Calculated properties

Q: What does RPBE//r2SCAN+rVV10 give for the ligand transfer F* + Hhfac → hfac* + HF, which hands hfac to a top Si atom (originally bonded to 3 O and 1 F) on amorphous-phase SiO2, θ(F) = 4.1 nm⁻² (1.45 nm² cell) (remark: r2SCAN+rVV10 missed its lab check on barriers; a lower path may exist; one patch of a glass that a learned potential made)?
A: The E(TS) − E(adsorbed state) is 1.45 eV, the transition state energy with respect to the separated reactants is 1.78 eV, the backward barrier from the adsorbed product state is 0.35 eV and the overall barrier height with desorption, max(Ej − Ei) for state j after state i is 1.78 eV.

Q: What does HSE06 on r2SCAN geometries give for an In atom (bonded to 4 O; to 5 O without the defect; 3.86 Å from the defect) at an O vacancy holding one H (charge -1; as H on metal; the missing O was bonded to 3 In and 1 Zn; nearest metals In at 1.9 Å, Zn at 2.3 Å, In at 2.3 Å, In at 2.5 Å and In at 3.7 Å) in amorphous In-Ga-Zn-O (In:Ga:Zn = 5:1:3) (remark: such values missed their lab check, which had only other elements; a learned potential made the glass; it may ionize in a larger cell; metals trap two of the electrons, and in HSE06 such forms are almost never as stable as charge +1)?
A: The ¹¹⁵In NMR quadrupolar coupling parameter C_Q is 301 MHz.

Q: What does ωB97X-D3(BJ) give for gaseous CBrI (name: bromoiodomethylene)?
A: The zero-point energy is 0.088 eV.

Q: What does scalar-relativistic r2SCAN give for a pair of neutral P and Ba atoms in vacuum (lowest electronic state found, classical scattering by the repulsive part of the potential, Ba striking P at rest, by laboratory energy) (remark: not checked against measurements)?
A: The −(1/N)(dE/dx)_n at E = 543 eV is 768 eV Å², the −(1/N)(dE/dx)_n at E = 1630 eV is 1340 eV Å², the −(1/N)(dE/dx)_n at E = 5434 eV is 2170 eV Å² and the −(1/N)(dE/dx)_n at E = 16301 eV is 3100 eV Å².

Q: What does B2GP-PLYP-D3(BJ)//ωB97X-D3(BJ) give for the electron-impact fragmentation of Ta(O)H gas into the cation TaH⁺ and the atomic anion O⁻ (remark: not checked against measurements; a ground state's spin is unsure)?
A: The Eth (thermochemical, 0 K) is 14.02 eV.

Task: estimate the transition-state theory on HSE06-D3(BJ)//r2SCAN+rVV10 result for the reaction Mo(CO)6 → Mo(CO)5* + CO at a full inhibitor layer of butylamine (bound by BuNH2 + OH* → C4H10N* + H2O; 3.6 per nm²), less one molecule per cell, on amorphous Al2O3 with 7.2 OH per nm² (1.11 nm² cell, gas at 10 Pa) (remark: not checked against measurements; an unconfirmed saddle; one patch of a glass that a learned potential made; the slab has a lower form; with estimated vibrations).
Answer: Arrhenius activation energy of the reaction from the adsorbed state at 250 °C 1.11 eV, log10 of the rate constant from the adsorbed state in s⁻¹ at 250 °C 1.7, log10 of the reverse rate constant in s⁻¹ at 250 °C 12.1 and log10 of the reaction probability per surface collision at 250 °C -9.1

Q: What does RPBE give for interstitial O at the asymmetric 53° GB in hexagonal close-packed Ru with boundary planes (12 -10 -2 3)/(-4 -6 10 13) (site ranked 83 of 161 from the most stable by a learned potential, 0.77 solute atoms per nm²) (remark: not checked against measurements)?
A: The segregation energy relative to the most stable bulk Ru site (negative = bound) is -0.89 eV.

Task: estimate the HSE06 on r2SCAN+rVV10 geometries result for a free-standing HfO2 slab (parent phase: monoclinic P21/c, orientation: (001), cation layers: 8) (with 2 H2O taken up on each face per 26 Å² cell) (remark: not checked against measurements; sensitive to the arrangement of H).
Answer: absolute value of the vacuum-level discontinuity across the film 0.00 eV and ΔIP vs. bare film (bulk VBM reference, mean of both surfaces) -1.47 eV

Q: What does r2SCAN-D4/SMD//B3LYP-D4 give for the water-induced splitting of the Si–N linkage of Si(NH2)2F-NHSiH3 (a molecular model of silicon nitride) in aqueous media (1 further explicit water, in pure water, an alternative to the lowest path found, associative path) (remark: this method missed its lab check; ωB97M-V's Si-N barriers are far below those from measured etch rates)?
A: The free energy of activation ΔG_act (25 °C, max. rise from reactants or any prior minimum) is 62.5 kJ mol⁻¹.

Task: estimate the ωB97M-V without VV10//ωB97X-D3(BJ) result for gaseous SnH2Et2 (name: diethyldihydridotin).
Answer: dipole moment 0.84 D

Task: estimate the DFT (r2SCAN) result for an O atom (neighbours Ga at 1.87 Å (which has 3 O), Ga at 1.89 Å (4 O), In at 2.06 Å (6 O); 2.97 Å from the defect) at an O vacancy (charge +1; the missing O was bonded to 3 In and 1 Ga; nearest metals Ga at 1.8 Å, In at 2.3 Å, In at 2.5 Å, In at 2.7 Å and Ga at 3.3 Å) in low-density amorphous InGaZnO4 (5.53 g/cm³) (remark: a learned potential made the glass; this form is never the stable one in HSE06).
Answer: local s spin magnetization inside the PAW sphere 0.004 electrons and p-orbital spin population in the atom's PAW sphere 0.049 electrons

Q: What does transition-state theory on ωB97M-V//r2SCAN+rVV10 give for the reaction AcOH → OAc* + H* (by O-H scission; AcOH = acetic acid) on amorphous MoO3 with 4.1 OH/nm² (model of the native oxide on Mo) (1.46 nm² cell, gas at 10 Pa) (remark: r2SCAN+rVV10 missed its lab check on sticking probabilities; a lower path may exist; one patch of a glass that a learned potential made; with estimated vibrations)?
A: The log10 of the rate constant from the adsorbed state in s⁻¹ at 250 °C is 6.8.

Task: estimate the r2SCAN+rVV10 result for the ligand transfer F* + SiHCl(CH3)2 → Cl* + SiHF(CH3)2, which hands Cl to a top Zn atom (originally bonded to 5 F) on ZnF2(110) (1.65 nm² cell).
Answer: QTAIM charge of the reacting Zn atom in the transition state 1.47 e, QTAIM charge of the reacting F atom in the transition state -0.82 e, QTAIM charge of the reacting Si atom in the transition state 2.89 e and QTAIM charge of the reacting Cl atom in the transition state -0.67 e

Q: What does RPBE on rescaled rev-vdW-DF2 geometries give for C diffusion into the Rh(110) surface (1.6 C atoms/nm², from its most stable site on the surface to that up to 2.15 Å deep)?
A: The overall ΔE‡ (no ZPE correction) is 0.80 eV.

Task: estimate the PBEsol + Boltzmann transport with a constant mean free path result for NaSn2As2 in R-3m (r2SCAN structure) (remark: the same calculation in r2SCAN missed its lab check; without dispersion, so weakly bound layers or chains may lie too far apart; the mean Hall coefficient's sign depends on the scattering that is assumed; so anisotropic that a polycrystal's value can lie far from the mean).
Answer: ordinary RH (B ∥ a, B → 0, 295 K) 7.13 ×10⁻¹⁰ m³/C, 295 K low-field ordinary Hall coefficient (B along c, electrons negative, holes positive) 0.538 ×10⁻¹⁰ m³/C and orientationally averaged weak-field ordinary Hall coefficient at 295 K 4.94 ×10⁻¹⁰ m³/C

Task: estimate the DFT (PBEsol) result for polar orthorhombic (Pca21) Hf0.5Zr0.5O2 with S on 3.12% of the anion sites (stress-free, one quasi-random Hf16Zr16O62S2 cell) (remark: not checked against measurements).
Answer: bulk modulus (Voigt–Reuss–Hill average) 205 GPa and shear modulus (Voigt–Reuss–Hill average) 100 GPa

Q: What does PBEsol ΔSCF on r2SCAN+rVV10 geometries give for a Cl atom (in Cl3Hf; bonded to Hf; one of 3 alike) of the adsorbed product of the step HfCl4 → HfCl3* + Cl* on clean (110)-oriented GaAs surface (coverage 0.74 per nm²) (remark: its lab check passed, but had no case like this; the product may have lower forms)?
A: The Cl 2p3/2 core-level binding energy (CLBE, from the surface's pre-adsorption vacuum level, aligned to one measured peak) is 204.70 eV.

Q: What does DFT (PBEsol) give for P21/c-phase HfO2 with 12.5% of cation sites La, 6.25% of cation sites Ti and 3.12% of O sites vacant to compensate charge (stress-free, one quasi-random Hf26La4Ti2O62 cell) (remark: not checked against measurements; the polar phase is strongly distorted)?
A: The total energy relative to the ferroelectric orthorhombic phase (Pca21) is -16.6 meV per formula unit.

Task: estimate the PBE0-D3(BJ)//ωB97X-D3(BJ) result for the gas-phase reaction of NiCl2 with HCl giving the oxidative-addition product NiHCl3 (remark: the same calculation in ωB97M-V missed its lab check on transition metals' reaction enthalpies; a species has a lower, rearranged form).
Answer: enthalpy change of the reaction at 298 K 206.7 kJ mol⁻¹

Task: estimate the DFT (r2SCAN) result for Gd,Sc-codoped polar orthorhombic (Pca2_1) HfO2 with Gd on 6.25% and Sc on 6.25% of the cation sites and compensating vacancies on 3.12% of the O sites (stress-free, one quasi-random Hf28Gd2Sc2O62 cell, lowest unconstrained path found for polarization reversal in 32 formula units) (remark: not checked against measurements).
Answer: ferroelectric switching barrier 39.3 meV per formula unit

Q: What does DFT (r2SCAN) give for [001](110) slip in cubic niobium (Nb) in Im-3m?
A: The modulus of the Burgers vector for this slip is 3.304 Å.

Q: What does r2SCAN ΔSCF on r2SCAN+rVV10 geometries give for a surface Ge atom (bonded to 3 Si; level with the surface's top heavy atom) of bare Si0.5Ge0.5(100), with buckled dimers (p(2×2)) (remark: one random arrangement of the alloy; a 3p hole stands in for the 3d one)?
A: The Ge 3d5/2 core-electron binding energy (CEBE) relative to vacuum after calibration to a single measured line is 33.32 eV, the binding energy offset of the germanium 3d5/2 photoemission peak from the substrate's own peak is -0.60 eV, the ΔBE_initial(Ge 3d5/2) vs. substrate peak is -0.61 eV and the final-state term of ΔEB(Ge 3d5/2) relative to the substrate peak is 0.01 eV.

Q: What does r2SCAN-D4//ωB97X-D3(BJ) give for H + In(CH3)3 → H2 + In(CH2)(CH3)2 (abstraction, gas phase)?
A: The enthalpy change of the reaction at 298 K is -27.2 kJ mol⁻¹.

Task: estimate the r2SCAN+rVV10 on rescaled rev-vdW-DF2 geometries result for N_Ir in Ir(111) (site depth 2.2 Å) (N relaxes off the site) (remark: the same calculation in rev-vdW-DF2 missed its lab check on pure metals).
Answer: reaction energy of N-for-Ir substitution by NH3 gas, with 3/2 H2(g) and solid Ir as by-products 4.00 eV and seg. energy (ref. like site at depth 4.4 Å, negative favors this site) -0.72 eV

Q: What does PBEsol on HSE06 geometries give for O_i in β-silicon nitride (charge -1, spin 1/2, about Cs symmetry, nucleus: Si with 1 O at 1.76 Å and 4 N at 1.77 to 1.92 Å, 1.76 Å from the atom with the most spin) (remark: this charge is never the stable one)?
A: The Voronoi atomic spin population ρ is -0.008 electrons.

Q: What does ωB97M-V//ωB97X-D3(BJ) give for dissociative electron ionisation of an isolated WHCl5 molecule into WCl5⁺, atomic hydrogen and 2 outgoing electrons (remark: not checked against measurements)?
A: The Eth (thermochemical, 0 K) is 10.06 eV.

Task: estimate the detailed balance with unit sticking on r2SCAN+rVV10//rev-vdW-DF2 result for SiF2 adsorbate on CoSi2(111), Si-terminated (remark: the same calculation in rev-vdW-DF2 missed its lab check on binding energies).
Answer: base-10 logarithm of the desorption rate constant in s⁻¹ at 200 °C -9.6, base-10 logarithm of the desorption rate constant in s⁻¹ at 300 °C -5.0 and base-10 logarithm of the desorption rate constant in s⁻¹ at 400 °C -1.8

Task: estimate the harmonic transition-state theory on rev-vdW-DF2 result for the reaction SiClN(CH3)2* → SiN(CH3)2* + Cl* on Si/Ti-terminated C54-TiSi2(131) (axes a < b < c) (remark: this method missed its lab check on barriers; no saddle, as the path falls straight to the products; a reactant or product has no intact minimum).
Answer: log10 kb (s⁻¹ per site, unit coverages) at 300 °C 7.8

Task: estimate the r2SCAN+rVV10//rev-vdW-DF2 result for the bond scission of adsorbed C2H5 that gives CH3* and CH2* on the Al-terminated (110) surface of Al3Ti (remark: not checked against measurements).
Answer: reaction energy E_rxn, non-interacting separate adsorbates 0.12 eV

Q: What does DFT (r2SCAN) give for rhombohedral lithium tantalate (LiTaO3) in R3c (LiNbO3-type structure, in shear on (0001) along [2-1-10], other stresses relaxed)?
A: The lowest Christoffel eigenvalue ρv² over all propagation directions at 12.2% shear strain is 18.6 GPa.

Task: estimate the rev-vdW-DF2 result for the reaction SiCl3CH3* → SiCl2CH3* + Cl* on Ni/Si-terminated NiSi(111).
Answer: r(Si···Cl) of the scissile bond in the transition structure 2.21 Å, magnitude of the imaginary vibrational wavenumber at the saddle point, slab kept rigid 55 1/cm, net QTAIM charge on the adsorbate in the transition state -0.21 e and E_ZPE(TS) − E_ZPE(IS) -0.02 eV

Q: What does scalar-relativistic MP2 give for an isolated pair of neutral Co and As atoms (lowest electronic state found, head-on collision, by centre-of-mass energy) (remark: not checked against measurements; less sure, as one determinant describes the pair poorly)?
A: The closest-approach distance at 100 eV is 0.991 Å.